DFT results

HSEsol predicts that trigonal B3GaIn2N3P3 (No. 157) (remark: doubtful: it includes the strain energy of another functional's geometry) has a mixing energy relative to InBNP and GaBNP in the P3m1 structure of -4.200 meV per atom.